Computed values

cubic PdSn2 intermetallic [Fm-3m, cubic] (uniaxial strain ∥ [001]: +3%) was studied in MS0, where its density of states within about 0.2 eV of the Fermi energy equals 0.354 states/eV per atom, its ⟨v_F⟩ equals 9.806 10⁵ m/s and its uniaxial stress (tension positive) equals 2.345 GPa.

Au5AgAl [P4/mmm] was studied in r2SCAN (remark: doubtful), where its density of states within about 0.2 eV of the Fermi energy equals 0.295 states/eV per atom.